Crystal, Space group, Case, Functional, Result
CoCu, P-6m2, -, PBEsol, lattice parameter along the a axis 2.460 Å; lattice parameter c 4.170 Å; mass per unit volume 9.310 g cm⁻³; mean distance to the closest neighbouring atom 2.460 Å; d_min(Cu–first shell) 2.460 Å; longest center-to-vertex distance in the Cu coordination polyhedron 2.523 Å
hexagonal WSeTe, P-6m2, "under biaxial strain of +1.5% in the (0001) plane, other dimensions fixed", r2SCAN+D3(BJ), "harmonic mean of the directional hole effective masses 0.602 mₑ; total energy per atom referenced to zero strain 6.512 meV per atom; average in-plane normal stress (+ tensile, − compressive) 2.909 GPa"
monoclinic ordered RuGe0.125Si0.875, Cm, -, MACE-MPA-0 (machine-learned potential), formation energy per atom -0.55 eV/atom
trigonal Sc2AlN3, P-3m1, -, PBE, conduction-band effective mass 0.30 mₑ